formula & space group & system & theory & result \\
\hline
cadmium oxide (CdO) & - & ultrathin sheet & revPBE & EA 3.60 eV \\
SnGe3 & R3m & - & PBE & formation enthalpy 0.04 eV/atom \\